{"compound": "trigonal LuCuCo2O4", "space_group": "P-3m1, No. 164", "method": "r2SCAN+U", "density [g/cm³]": 6.66, "energy above competing phases [meV/atom]": 15}
{"compound": "hexagonal Co3N", "method": "r2SCAN", "formation energy [eV per atom]": 0.17}